Simulation summary

Compound & System & Theory & Remark & Ga-69 isotropic HFCC [MHz] & Principal value of A(⁶⁹Ga) with the smallest magnitude [MHz] & Intermediate-magnitude principal value of the ⁶⁹Ga hyperfine tensor [MHz] & Principal value of A(⁶⁹Ga) with the largest magnitude [MHz] \\
\hline
low-density a-InGaZnO4 (ρ = 4.75 g/cm³) & Ga atom (neighbours O at 1.84, 1.86, 1.91 and 1.94 Å; nearest metal Ga at 2.81 Å; 3.99 Å from the defect) at an O vacancy (charge +1; the missing O was bonded to 1 Ga and 2 Zn; nearest metals Ga at 1.8 Å, Zn at 2.6 Å, Zn at 2.8 Å, In at 3.0 Å and Ga at 3.7 Å) & HSE06 on r²SCAN geometries & not checked against measurements; a learned potential made the glass; this method's Ga and In couplings were 30 to 70% too small in two measured radicals; the isotropic part lacks core polarization; this form is never the stable one in HSE06 & 33.6 & 32.2 & 33.3 & 35.2 \\
amorphous Ga2O3 (a-Ga2O3) & Ga atom (neighbours O at 1.79, 1.84, 1.87 and 1.87 Å; nearest metal Ga at 2.75 Å; 2.57 Å from the defect) at interstitial H (charge 0; as unbonded H; nearest metals Ga at 2.6 Å, Ga at 2.9 Å, Ga at 2.9 Å, Ga at 2.9 Å and Ga at 3.0 Å) & LAK on r²SCAN geometries & a learned potential made the glass; the structure isn't a minimum in HSE06; the isotropic part lacks core polarization; this form is never the stable one in HSE06 & -41.6 & -39.9 & -41.9 & -43.1 \\
amorphous Ga-Zn oxide (Ga:Zn = 5:1) & Ga atom (neighbours O at 1.87, 1.89, 1.92, 1.95 and 1.97 Å; nearest metal Ga at 2.82 Å; 4.1 Å from the defect) at an O vacancy (charge +1; the missing O was bonded to 3 Ga; nearest metals Ga at 2.0 Å, Ga at 2.4 Å, Ga at 2.5 Å, Ga at 3.1 Å and Zn at 3.5 Å) & HSE06 on r²SCAN geometries & not checked against measurements; a learned potential made the glass; this method's Ga and In couplings were 30 to 70% too small in two measured radicals; the isotropic part lacks core polarization; this form is never the stable one in HSE06 & 38.8 & 37.2 & 38.4 & 40.9 \\